Simulation summary

At the ωB97M-V without VV10//ωB97X-D3(BJ) level, gaseous SnHCl (name: chlorohydridotin) shows an electric dipole moment of 2.70 D. At the ωB97M-V without VV10//ωB97X-D3(BJ) level, gaseous Ti(iPr)(OMe)3 (name: isopropyltrimethoxotitanium) shows an electric dipole moment of 1.37 D. At the PBE0-D3(BJ) level, gaseous InMe2(OMe) shows a molecular dipole moment of 2.38 D, a HOMO level of -6.92 eV, a calculated HOMO-LUMO separation of 6.10 eV, a ZPE of 293.6 kJ mol⁻¹, a standard molar entropy at 298 K of 408 J/(mol K) and a harmonic ν̃ of the most intense IR band of 1130 cm⁻¹. At the ωB97X-D3(BJ) level, gaseous RuH(CH3O)(CO)4 shows an electric dipole moment of 2.24 D. According to ωB97M-V without VV10//ωB97X-D3(BJ), gaseous Ge(OEt)4 (name: tetraethoxygermane) has an electric dipole moment of 0.03 D. At the scalar-relativistic r2SCAN level, a single gas-phase pair of neutral Ne and Ca atoms (for the lowest state found, signed by the polarity of the calcium end) shows a μ(R = 1.5 Å) of -1.40 D, a μ(R = 1.6 Å) of -1.53 D, a μ(R = 1.8 Å) of -1.76 D, a μ(R = 2 Å) of -1.90 D, a μ(R = 2.2 Å) of -1.92 D and a μ(R = 2.4 Å) of -1.81 D. According to ωB97X-D3(BJ), gaseous PtH(CH3)3 (remark: a species has a lower, rearranged form) has an electric dipole moment of 0.55 D. According to PBE0-D3(BJ), gaseous Cu(NMe2) has a molecular dipole moment of 2.34 D, a HOMO level of -5.20 eV, a calculated HOMO-LUMO separation of 2.99 eV, a ZPE of 211.9 kJ mol⁻¹, a standard molar entropy at 298 K of 315 J/(mol K) and a harmonic ν̃ of the most intense IR band of 2937 cm⁻¹. At the ωB97X-D3(BJ) level, gaseous HfCl3F shows an electric dipole moment of 0.04 D. At the ωB97M-V without VV10//ωB97X-D3(BJ) level, gaseous NbF5(PH3) (name: pentafluoro(phosphine)niobium) shows an electric dipole moment of 4.05 D. At the PBE0-D3(BJ) level, gaseous ZnCl2(NCMe) (NCMe: acetonitrile) shows a molecular dipole moment of 9.42 D, a HOMO level of -7.94 eV, a calculated HOMO-LUMO separation of 6.82 eV, a ZPE of 128.5 kJ mol⁻¹, a standard molar entropy at 298 K of 425 J/(mol K) and a harmonic ν̃ of the most intense IR band of 2433 cm⁻¹. According to ωB97X-D3(BJ), gaseous Hf(cyclo[NSiH2NHSiH2])(CH3O)2Cp has an electric dipole moment of 1.42 D. According to PBE0-D3(BJ), gaseous [InH2(OMe)]2 has a molecular dipole moment of 0.04 D, a HOMO level of -7.55 eV, a calculated HOMO-LUMO separation of 6.68 eV, a ZPE of 285.5 kJ mol⁻¹, a standard molar entropy at 298 K of 451 J/(mol K) and a harmonic ν̃ of the most intense IR band of 577 cm⁻¹. At the scalar-relativistic r2SCAN level, a single gas-phase pair of neutral Fe and Cu atoms (for the lowest state found, signed by the polarity of the copper end) shows a μ(R = 0.25 Å) of -0.94 D, a μ(R = 0.3 Å) of -2.85 D, a μ(R = 0.35 Å) of -1.98 D, a μ(R = 0.4 Å) of -0.66 D, a μ(R = 0.45 Å) of -1.77 D and a μ(R = 0.5 Å) of -1.40 D. At the PBE0-D3(BJ) level, gaseous NbI4 shows a molecular dipole moment of 0.00 D, a HOMO level of -6.05 eV, a calculated HOMO-LUMO separation of 2.16 eV, a ZPE of 7.1 kJ mol⁻¹, a standard molar entropy at 298 K of 435 J/(mol K) and a harmonic ν̃ of the most intense IR band of 261 cm⁻¹. According to ωB97M-V without VV10//ωB97X-D3(BJ), gaseous IrF2 (name: iridium difluoride) has an electric dipole moment of 0.00 D. At the ωB97M-V without VV10//ωB97X-D3(BJ) level, gaseous ZrH (name: zirconium monohydride) (remark: a ground state's spin is unsure) shows an electric dipole moment of 2.93 D. According to PBE0-D3(BJ), gaseous SiH3(NEt2) has a molecular dipole moment of 1.19 D, a HOMO level of -6.34 eV, a calculated HOMO-LUMO separation of 6.12 eV, a ZPE of 431.2 kJ mol⁻¹, a standard molar entropy at 298 K of 389 J/(mol K) and a harmonic ν̃ of the most intense IR band of 972 cm⁻¹. At the scalar-relativistic r2SCAN level, a single gas-phase pair of neutral Al and In atoms (for the lowest state found, signed by the polarity of the indium end) shows a μ(R = 1.1 Å) of -0.31 D, a μ(R = 1.2 Å) of -0.24 D, a μ(R = 1.3 Å) of -0.17 D, a μ(R = 1.4 Å) of -0.10 D, a μ(R = 1.5 Å) of -0.03 D and a μ(R = 1.6 Å) of 0.02 D. According to ωB97M-V without VV10//ωB97X-D3(BJ), gaseous RhClBr (name: bromochlororhodium) has an electric dipole moment of 0.25 D. At the rev-vdW-DF2 level, gaseous Hf2(C6H18N4Si)2(NMe2)4 (C6H18N4Si has SMILES CN(C)[Si]([N-2])(N(C)C)N(C)C) (from the crystal with space group P21/c, 2 formula units per primitive cell) shows an electric dipole moment of 0.00 D, a lowest normal-mode frequency (harmonic) of 14 cm⁻¹, an average hafnium–nitrogen bond length of 2.163 Å and a mean bridged Hf-Hf distance of 3.182 Å. According to ωB97M-V without VV10//ωB97X-D3(BJ), gaseous IrMe(CO)2 (name: dicarbonyl(methyl)iridium) has an electric dipole moment of 1.78 D. According to scalar-relativistic r2SCAN, an isolated pair of neutral Mo and Ba atoms (lowest electronic state found, positive if the Ba end is positive) has a μ(R = 1.4 Å) of 0.52 D, a μ(R = 1.5 Å) of 0.39 D, a μ(R = 1.6 Å) of 0.58 D, a μ(R = 1.8 Å) of 1.35 D, a μ(R = 2 Å) of 2.50 D and a μ(R = 2.2 Å) of 5.28 D. At the PBE0-D3(BJ) level, gaseous Nb(NEtMe)5 shows a molecular dipole moment of 0.68 D, a HOMO level of -5.42 eV, a calculated HOMO-LUMO separation of 4.76 eV, a ZPE of 1452.6 kJ mol⁻¹, a standard molar entropy at 298 K of 783 J/(mol K) and a harmonic ν̃ of the most intense IR band of 1020 cm⁻¹.